Q: What does a collision-limit estimate on CCSD(T)//PBE0-D3(BJ) give for the gas-phase reaction Si(NMe2)3(OSiH3) → Si(NMe2)3 + OSiH3 (remark: not checked against measurements)?
A: The log10(k∞,max/s⁻¹) at 200 °C is -45.6, the log10(k∞,max/s⁻¹) at 300 °C is -34.2 and the log10(k∞,max/s⁻¹) at 400 °C is -26.2.

Task: estimate the ωB97M-V without VV10//ωB97X-D3(BJ) result for gaseous CrOF4 (name: tetrafluorooxochromium).
Answer: dipole moment 1.15 D

Task: estimate the HSE06 on r2SCAN geometries result for an O atom (bonded to 1 In, 1 Ga and 2 Zn; to 1 Ga and 2 Zn without the defect; 3.72 Å from the defect) at interstitial H (charge +1; as a hydroxyl; nearest metals Zn at 2.3 Å, Zn at 2.6 Å, Zn at 2.6 Å, In at 2.7 Å and In at 2.8 Å) in amorphous phase of In-Ga-Zn-O with 1:1:2 cation stoichiometry (remark: such values missed their lab check; a learned potential made the glass).
Answer: nuclear quadrupole coupling constant C_Q of ¹⁷O -2.86 MHz

Q: What does r2SCAN+rVV10//PBE0-D3(BJ) give for the gas-phase reaction AlH2F → AlH + HF (remark: the same calculation in ωB97M-V missed its lab check)?
A: The enthalpy change for the reaction at 298 K is 326.1 kJ mol⁻¹.

Q: What does DFT-HSE06 give for osmium replacing silicon in α-quartz silica (lowest-energy configuration for each charge state) (remark: the supercell may bias an open shell's anisotropy; not checked against measurements)?
A: The ΔE^f (q = -1, EF = Ev, hydrostatic, ΔV/V0 = -1.5%) is 46 meV, the ΔE^f (q = -1, EF = Ev, hydrostatic, ΔV/V0 = +1.5%) is -41 meV, the change in defect formation energy at -2% biaxial strain in the (001) plane for charge state -1, with the Fermi level at the VBM is 2 meV, the change in defect formation energy at +2% biaxial strain in the (001) plane for charge state -1, with the Fermi level at the VBM is 38 meV, the formation enthalpy change of the defect in charge state -1 with uniaxial loading along [100] to -1% strain, preferred orientation, Fermi energy at the valence-band edge is -37 meV and the formation enthalpy change of the defect in charge state -1 with uniaxial loading along [100] to +1% strain, preferred orientation, Fermi energy at the valence-band edge is -83 meV.

Task: estimate the ωB97M-V/SMD//B3LYP-D4 result for Si–H bond cleavage by aqueous HF in Si(OSiH3)2(SiH3)-H (a cluster model of the native oxide on Si) (3 additional explicit H₂O, etchant at 1 mol L⁻¹, associative reaction path) (remark: this method missed its lab check).
Answer: effective activation Gibbs energy at 25 °C (maximum rise above the lowest preceding minimum, reactants included) 77.3 kJ mol⁻¹, log₁₀(k_TST/s⁻¹) per bond (25 °C, [etchant] = 1 M) -0.8 and per-bond log_10(k_TST/L mol⁻¹ s⁻¹) at 25 °C in the dilute limit -0.8

Q: What does r2SCAN molecular dynamics give for the recoil ejection of Hf from the surface of rearranged form of bare monoclinic HfO2(001) (Hf atom 0.92 Å below the topmost atom, with 5 Hf-O bonds to the surface, 15.09 eV recoil along the outward surface normal, 1.06 nm² cell, 0 K, single trajectory) (remark: may be off, as the trajectory didn't conserve energy well)?
A: The magnetisation integrated within the Hf's atomic spheres at t = 14.41 fs is 0.00 Bohr magnetons, the magnetisation integrated within the Hf's atomic spheres at t = 26.91 fs is 0.00 Bohr magnetons, the magnetisation integrated within the Hf's atomic spheres at t = 43.64 fs is 0.00 Bohr magnetons, the magnetisation integrated within the Hf's atomic spheres at t = 61.62 fs is 0.00 Bohr magnetons, the magnetisation integrated within the Hf's atomic spheres at t = 79.62 fs is 0.00 Bohr magnetons and the magnetisation integrated within the Hf's atomic spheres at t = 104.89 fs is 0.00 Bohr magnetons.

Task: estimate the ωB97X-D3(BJ) result for gaseous AsMe2 (name: dimethylarsenic).
Answer: zero-point vibrational energy (ZPVE) 1.994 eV

Q: What does LDA on r2SCAN+rVV10 geometries give for a short-circuited VN(111)/Al0.67Sc0.33N(0001)/VN(111) capacitor with a wurtzite film and V-terminated electrodes (8 cation layers, ordered alloy whose minority cations form zigzag chains, rocksalt VN pseudomorphic to the film, single ferroelectric domain, abrupt junctions) (remark: the same calculation in r2SCAN+rVV10 missed its lab check; an electrode reconstructed; includes any change in the interface's bonding)?
A: The electron barrier change ΔΦn upon polarization switching (away from the electrode minus toward it) is -0.67 eV.

Q: What does optB88-vdW//rev-vdW-DF2 give for CH2OH on Ru(10-15) (remark: the same calculation in rev-vdW-DF2 missed its lab check)?
A: The E_form (ref. CH4(g), H2O(g), H2(g)) is 0.35 eV.

Task: estimate the ωB97M-V//ωB97X-D3(BJ) result for the gas-phase dissociation Mo(PhEt)(CO)⁺ → Mo(CO) + PhEt⁺ (PhEt: ethylbenzene) (remark: not checked against measurements; the double hybrid and the other functionals disagree).
Answer: energy of dissociation at 0 K 5.24 eV

Task: estimate the DFT-HSE06 result for a defect pair of fluorine replacing oxygen and fluorine replacing oxygen in cubic yttrium oxide (space group Ia-3) (lowest-energy configuration for each charge state) (remark: not checked against measurements).
Answer: relaxation volume in charge state 0 5.6 Å³, lowest (most negative or least positive) strain derivative of the formation energy among defect orientations, (001) biaxial tension, q = 0 -67 meV/%, (dE_f/dε_∥)_max over orientations, (001) biaxial strain, tension positive, q = 0 -43 meV/%, strain derivative of the defect formation energy for uniaxial stress along [110] (tensile strain positive), charge state 0, minimum over defect orientations -35 meV/% and dE_f/dε for uniaxial stress ∥ [110] (ε > 0 in tension, q = 0, max. over orientations) -10 meV/%

Q: What does ωB97M-V//ωB97X-D3(BJ) give for the gas-phase ion-pair formation e⁻ + Si(nPr)F3 → SiF3⁻ + nPr⁺ (rearranged) + e⁻ (remark: not checked against measurements)?
A: The thermochemical reaction threshold ΔE(0 K) is 8.81 eV.

Q: What does rev-vdW-DF2 give for the SiOCH3/HfSi(210) adsorption system (Si-terminated surface, crystal axes chosen so that b < c < a)?
A: The net QTAIM charge on the adsorbate is -0.45 e, the ΔΦ_ads at an area of 1.07 nm² per adsorbate is -0.28 eV and the harmonic ν_max of the adsorbate is 3025 cm^-1.

Task: estimate the ωB97X-D3(BJ) result for gaseous Mo(NMe2)4⁻ (doublet, anion of: tetrakis(dimethylamido)molybdenum) (remark: the ion is at best metastable).
Answer: molybdenum–nitrogen distance (centre to ligand) 2.021 Å, narrowest N–Mo–N angle 103 deg and largest ∠N–Mo–N 123 deg

Q: What does r2SCAN molecular dynamics give for a recoiling N atom in Si3N4 (β-Si3N4 structure, off the threefold axes, bonded to 3 Si, 182-atom cell at 0 K, kicked about 3° off [0001], 34° from pointing at a bonded neighbour, on a line that passes 0.1 Å from the N atom 2.9 Å ahead, one trajectory after a recoil of 20.6 eV)?
A: The PKA kinetic energy at t = 26.78 fs is 0.17 eV, the PKA kinetic energy at t = 40.1 fs is 0.74 eV, the PKA kinetic energy at t = 57.73 fs is 1.02 eV, the PKA kinetic energy at t = 88.48 fs is 0.28 eV, the PKA kinetic energy at t = 130.59 fs is 0.59 eV and the PKA kinetic energy at t = 196.66 fs is 0.08 eV.